DFT results

crystal & space group & method & remark & directionally averaged hole effective mass (harmonic mean) [mₑ] \\
\hline
SrTlO$_{6}$I & P312 & MS2 & doubtful & 7.896 \\